Simulation summary

Formula; Space group; Method; Wavelength of the dip in R(λ) [nm]; Reflectivity at the dip [%]
V₂WCr; Fm3̄m; r²SCAN; 400; 56